Calculated properties

Crystal, Symmetry, Method, Result
chalcopyrite MgSnP2, -, "the study of doping limits (r2SCAN+rVV10, against HSE06's band edges)", "EC − EF at the n-type doping limit 0.24 eV; Fermi-level limit for hole doping, measured upward from the top of the valence band 0.65 eV; larger of the n-type and p-type doping limits 0.65 eV"
trigonal Cu2InGaO4, P-3m1, "the study of doping limits (r2SCAN, against HSE06's band edges)", "EC − EF at the n-type doping limit 0.77 eV; Fermi-level limit for hole doping, measured upward from the top of the valence band -0.45 eV"